Calculated properties

DFT-r2SCAN run on normal Si-O bond in the near-interface region of SiO₂ on the polar faces of Al₀.₂₅Ga₀.₇₅N, 1.6 Å into the amorphous SiO2 from interface 1, the metal face, (0001), of Al0.25Ga0.75N against SiO2, total charge 0, reaction: Si-O + H2O → Si-OH + H-O (remark: one path at one site in one model; may include a change elsewhere in the stack; only H's modes are counted, with one too many at the saddle; not checked against measurements) finished: zero-point correction to the forward barrier (with hydrogen) = 0.023 eV, zero-point correction to the forward barrier (with deuterium) = 0.017 eV, zero-point correction to the reverse barrier (with hydrogen) = 0.020 eV, zero-point correction to the reverse barrier (with deuterium) = 0.014 eV, zero-point correction to the reaction energy (with hydrogen) = 0.004 eV, zero-point correction to the reaction energy (with deuterium) = 0.003 eV
DFT-r2SCAN run on oxygen vacancy (V_O) close to the interface between amorphous SiO₂ and amorphous InGaZnO₄, 0.8 Å into the amorphous InGaZnO4 from interface 1, total charge +2, reaction: among the atoms of H in the O vacancy + H on a nearby anion, a step that breaks Zn-O, Zn-O, O-H and Si-H and forms Ga-O, Zn-O, Zn-O, O-H and Si-H (remark: one path at one site in one model; a more direct path may be much lower; an end point may not be fully relaxed; only one step of a longer route, starting from an intermediate; the reactants have a lower arrangement; only H's modes are counted; not checked against measurements) finished: zero-point correction to the forward barrier (with hydrogen) = -0.160 eV, zero-point correction to the forward barrier (with deuterium) = -0.113 eV, zero-point correction to the reverse barrier (with hydrogen) = -0.162 eV, zero-point correction to the reverse barrier (with deuterium) = -0.114 eV, zero-point correction to the reaction energy (with hydrogen) = 0.001 eV, zero-point correction to the reaction energy (with deuterium) = 0.001 eV
DFT-r2SCAN run on SiO₂/Si(001) interface, Si dangling bond (backed by three Si, a centre of the Pb family) near the interface, 0.9 Å into the Si from interface 1, total charge 0, reaction: Si-F + H2O → Si-OH + HF (remark: one path at one site in one model; the reactants have a lower arrangement; the products have a lower arrangement; only H's modes are counted, with one too many at the saddle; not checked against measurements) finished: zero-point correction to the forward barrier (with hydrogen) = -0.101 eV, zero-point correction to the forward barrier (with deuterium) = -0.071 eV, zero-point correction to the reverse barrier (with hydrogen) = -0.075 eV, zero-point correction to the reverse barrier (with deuterium) = -0.053 eV, zero-point correction to the reaction energy (with hydrogen) = -0.026 eV, zero-point correction to the reaction energy (with deuterium) = -0.018 eV